DFT results

compound	space group	system	method	result
Ti-Ag-In compound Ti$_{4}$AgIn$_{3}$	Fmmm	Zn$_{In}$ (next to 4 Ag and 8 Ti), 1 in 12	r2SCAN meta-GGA	substitution energy 0.43 eV
Li$_{3}$As (lithium arsenide)	P6$_{3}$/mmc	neutral Li$_{i}$, 24-atom cell	GGA-PBEsol	computed E$_{LUMO}$ − E$_{HOMO}$ 0.000 eV